Calculated properties

With DFT (PBEsol), we obtain for the (110) surface of TiVN2 [P4/mmm] (6.2 Å film) a surface formation energy of 1.35 J m-2.
Calculations on a (110)-oriented surface of rock-salt zinc oxide (6.0 Å thick layer) with PET-OMat-S (machine-learned potential) yield a surface formation energy of 1.29 J m-2.
With SevenNet-l3i5 (machine-learned potential), we obtain for a (11-20)-oriented surface of AuCuSn2 [P-3m1, #164] (4.2 Å thick layer) a surface formation energy of 0.57 J m-2.
Calculations on the (001) surface of MnAu2 [I4/mmm] (8.7 Å film) with DFT (PBEsol) yield a surface formation energy of 1.60 J m-2.
Calculations on the (110) surface of CuTe2I [P21/c] (8.0 Å film) with RPBE (remark: doubtful: it includes the strain energy of another functional's geometry) yield a surface formation energy of 0.08 J m-2.
Calculations on a (11-20)-oriented surface of Ga2AlAsSb2 [P3m1, #156] (8.6 Å thick layer) with revPBE (remark: doubtful: it includes the strain energy of another functional's geometry) yield a surface formation energy of 0.41 J m-2.
With PET-OMat-S (machine-learned potential), we obtain for the (001) surface of CoNiSi2 [P21] (13.3 Å film) a surface formation energy of 1.14 J m-2.
With DFT-LDA, we obtain for the (10-10) surface of w-BN [P63mc] (8.8 Å film) (remark: doubtful: it includes the strain energy of another functional's geometry) a surface formation energy of 2.46 J m-2.
With PW91, we obtain for a (110)-oriented surface of Ba2AgSb [Fm-3m, #225] (5.8 Å thick layer) (remark: doubtful: it includes the strain energy of another functional's geometry) a surface formation energy of 0.40 J m-2.
With DFT (PBEsol), we obtain for the (11-20) surface of hexagonal WSi2 [P6222] (3.1 Å film) a surface formation energy of 2.36 J m-2.
With SevenNet-l3i5+D3(BJ) (machine-learned potential), we obtain for a (001)-oriented surface of monoclinic silver carbonate (9.8 Å thick layer) a surface formation energy of 0.53 J m-2.
Calculations on a (10-10)-oriented surface of NiAs-type chromium antimonide [P63/mmc, #194] (10.4 Å thick layer) with DFT (PBE) yield a surface formation energy of 0.92 J m-2.
Calculations on the (10-10) surface of PdNi [R-3m] (6.1 Å film) with DFT (PBEsol) yield a surface formation energy of 2.03 J m-2.
Calculations on the (100) surface of Sr2HfTiO6 [I4/m] (11.3 Å film) with DFT (PBE) yield a surface formation energy of 1.01 J m-2.
Calculations on a (10-10)-oriented surface of beta-tin nitride (7.6 Å thick layer) with r2SCAN+rVV10 (remark: doubtful: it includes the strain energy of another functional's geometry) yield a surface formation energy of 1.59 J m-2.
With DFT (r2SCAN), we obtain for a (110)-oriented surface of ordered Hf0.5Ti0.5N [P4/mmm, #123] (4.3 Å thick layer) (remark: doubtful: it includes the strain energy of another functional's geometry) a surface formation energy of 1.50 J m-2.